Computed values

| crystal | space group | system | method | remark | result |
|---|---|---|---|---|---|
| RhNiAl2 | Fm-3m | - | DFT-HSE06 | - | density of states within about 0.2 eV of the Fermi level 0.429 states/eV per atom; mean Fermi velocity 7.708 10⁵ m/s |
| Zr2AlC MAX phase | P63/mmc | - | DFT-HSE06 | - | density of states within about 0.2 eV of the Fermi level 0.235 states/eV per atom; shear modulus (Hill average) 104.7 GPa; Young's modulus (Hill average) 249.5 GPa; elastic constant C11 288.7 GPa; elastic constant C12 65.21 GPa; elastic constant C13 65.31 GPa |
| Co-In compound CoIn₂ | Fm3̄m | on the lattice of PdIn2 | LDA+SOC | - | density of states within about 0.2 eV of the Fermi level 0.911 states/eV per atom; largest spin moment on one atom 0.001 μB |
| Co-Pt-Pd-Ni compound Co₄PtPd₂Ni₃ | P4mm | at 10 GPa | v2-sregTM | - | density of states within about 0.2 eV of the Fermi level 0.974 states/eV per atom; spin polarisation near the Fermi level -64.02 %; largest spin moment on one atom 1.859 μB |
| CrTiNbN3 | I4mm | - | DFT (LDA) | not the ground state | density of states within about 0.2 eV of the Fermi level 0.486 states/eV per atom; spin polarisation near the Fermi level -0.77 %; largest spin moment on one atom 1.740 μB; magnetocrystalline anisotropy (positive for an easy axis) 0.021 meV/atom; magnetocrystalline anisotropy per volume (positive for an easy axis) 0.359 MJ/m³; orbital moment of the most magnetic element -0.032 μB |
| Zr4NiPdP2 | Pm | - | DFT-r2SCAN | - | density of states within about 0.2 eV of the Fermi level 0.615 states/eV per atom |
| Y-Pb compound YPb₃ | Pm3̄m | - | mBEEF | doubtful | density of states within about 0.2 eV of the Fermi level 0.501 states/eV per atom; mean Fermi velocity 6.465 10⁵ m/s |
| MgMn₂NP | Cmcm | - | DFT-PBEsol | - | density of states within about 0.2 eV of the Fermi level 0.807 states/eV per atom |